Simulation summary

Formula	Space group	Case	Method	Remark	Result
TcBr3	Pmmn	W substituting for Tc, 25% W	r2SCAN+rVV10	-	density of states within about 0.4 eV of the Fermi energy 0.771 states/eV per atom
BaPt3	#166	La_Ba defect, 1 out of 8	BEEF-vdW	-	density of states within about 0.4 eV of the Fermi energy 0.492 states/eV per atom
Ca5InGa2	#69	-	GGA-PBEsol	-	density of states within about 0.4 eV of the Fermi energy 0.846 states/eV per atom
In2SnBi2	#12	Tl_In defect (2-fold site), 1 out of 12	HSE	doubtful	density of states within about 0.4 eV of the Fermi energy 0.403 states/eV per atom
Sc2Ag3Ga2	#12	-	GGA-PBEsol	-	density of states within about 0.4 eV of the Fermi energy 0.548 states/eV per atom
RuIr2Co	I-4m2	Pt substituting for Ru, 20% Pt	r2SCAN+rVV10	-	density of states within about 0.4 eV of the Fermi energy 1.167 states/eV per atom
MoRuCoAl9	#146	Ni_Co defect, 1 out of 4	GGA-PBEsol	-	density of states within about 0.4 eV of the Fermi energy 0.377 states/eV per atom; spin polarization P close to the Fermi level -27.75 %; maximum local spin moment 0.932 μB
TaNbNi	#69	-	r²SCAN	-	density of states within about 0.4 eV of the Fermi energy 0.913 states/eV per atom